First-principles data

tantalum telluride Ta₂Te in P4/nmm by r²SCAN+D4 → modulus of elasticity in shear 26 GPa, elastic modulus (E) 69 GPa
HgSnBi₂ intermetallic in Pmmn by r²SCAN+rVV10 → magnetic moment per atom 0.00 μB per atom
SbTbTe₃ in R3m by r²SCAN+rVV10 → calculated density 6.59 g/cm3, decomposition energy (negative if stable) 30 meV per atom
bismuth scandium selenide BiScSe₃ in P2₁/m by DFT (r2SCAN) → calculated density 5.75 g/cm3, decomposition energy (negative if stable) 28 meV per atom, cohesive energy 3.95 eV atom⁻¹
K₃NdO₈P₂(10-1) slab in P2₁/m by DFT (r2SCAN) → surface formation energy 0.44 J/m²
Mn₉Co₈CdAl₁₈ intermetallic in C2/m by DFT (r2SCAN) → compression modulus 104 GPa
Al₃As₂CuTe₂ in P-4m2 by hybrid DFT (HSE06) → enthalpy of formation -0.55 eV atom⁻¹
Zr2Al3 in Fdd2 by DFT (r2SCAN) → elongation of the Wulff shape 1.04, flatness of the Wulff construction 1.03, Wulff area fraction of the main facet family 27.2 %, weighted surface energy of the Wulff shape 1.88 J/m², formation energy E_f of 5 nm NPs -0.303 eV atom⁻¹, equilibrium morphology sphericity 0.97
tungsten molybdenum carbide W₂Mo₃C in P4₁32, spin-paired calculation by DFT (r2SCAN) → enthalpy of formation 0.19 eV atom⁻¹
lead titanium oxide PbTi₃O₇ in P2₁/m, (100) slab by the study of adsorption in HSE06+D4 (starting from r²SCAN's structures) → CO adsorption energy (HSE06+D4) -0.42 eV
AsGaOSr in P6₃mc by DFT (r2SCAN) → atomic volume 20.7 Å3/atom
vanadium silicide V₂Si in I4/mcm by DFT (r2SCAN) (remark: the magnetic order is undecided) → maximum atomic magnetic moment μ_max 0.25 μB, magnetization 0.17 T, modulus of the electron spin polarization P(EF) 16 %, energy of the lowest non-ferromagnetic order relative to the ferromagnetic state 1 meV per magnetic atom
P₂S₆Zn₂ in C2/m by r²SCAN+rVV10 → magnetic moment per atom 0.00 μB per atom
holmium gallium oxide HoGaO₃ in Pnma by r²SCAN+U → modulus of elasticity in shear 96 GPa, elastic modulus (E) 250 GPa
Sr4Cu2O7 in C2/m by DFT (r2SCAN) → calculated density 4.64 g/cm3, decomposition energy (negative if stable) 141 meV per atom, cohesive energy 4.74 eV atom⁻¹
C₂CaO₆Zn in R-3 by hybrid DFT (HSE06) → magnetic moment per atom 0.00 μB per atom